Compound, Case, Method, Remark, Result
amorphous indium gallium zinc oxide with an atomic ratio of In:Ga:Zn = 3:1:2, "Zn atom (bonded to 4 O at 1.90 to 1.94 Å), defect-free, quenched sample 5", r2SCAN, such values missed their lab check; a learned potential made the glass, ⁶⁷Zn NMR quadrupolar coupling parameter C_Q 13.2 MHz; asymmetry η_Q of the quadrupole coupling tensor 0.84
surface reaction CHNH2* → NH2* + CH* on the Si termination of HfSi(210) indexed with b < c < a, -, r2SCAN+rVV10//rev-vdW-DF2, not checked against measurements, reaction energy with each species adsorbed separately -0.32 eV
gas-phase reaction AsH3 → AsH2 + H, -, ωB97M(2)//PBE0-D3(BJ), -, bond strength as the dissociation enthalpy at T = 298 K 311.4 kJ/mol
isolated Li⁰–Ne⁰ atom pair, "lowest electronic state found, relative to the separate atoms", scalar-relativistic r2SCAN, not checked against measurements, V(r = 0.25 Å) 483.5 eV; V(r = 0.3 Å) 326.5 eV; V(r = 0.35 Å) 233.1 eV; V(r = 0.4 Å) 175.3 eV; V(r = 0.45 Å) 137.8 eV; V(r = 0.5 Å) 111.2 eV